DFT results

TaBiLi2O6 (Pc) was studied in r2SCAN+rVV10, where its heat of formation equals -2.18 eV/atom.

Within DFT-PBEsol, Sr3SiO5 (P4/ncc) is found to have a heat of formation of -3.04 eV/atom.

V2SnLi2O6 (Pnma) was studied in r2SCAN+U, where its heat of formation equals -2.31 eV/atom.

Within DFT (r2SCAN), Mn3Co20B6 (Fm-3m) is found to have a heat of formation of -0.13 eV/atom.

CaSrSiO4 (Pnma) was studied in hybrid DFT (HSE06), where its heat of formation equals -3.15 eV/atom.

HgMo6 (P4/nmm) was studied in DFT (r2SCAN), where its heat of formation equals 0.13 eV/atom.

Within r2SCAN+rVV10, GaSb5 (R3m) (no spin) is found to have a heat of formation of 0.00 eV/atom.

Within DFT (r2SCAN), Hf9Si8N16 (P31m) (non-spin-polarized) is found to have a heat of formation of -1.40 eV/atom.

Ba3InO (Imma) was studied in DFT (r2SCAN), where its heat of formation equals -1.40 eV/atom.

Tl2Sc9B16 (P-6m2) was studied in DFT (r2SCAN), where its heat of formation equals -0.80 eV/atom.

Within r2SCAN+D4, Bi2Hf4P3 (P6_3/mmc) is found to have a heat of formation of -0.89 eV/atom.

Bi6PdY12Se5 (C2/m) was studied in DFT (r2SCAN), where its heat of formation equals -1.44 eV/atom.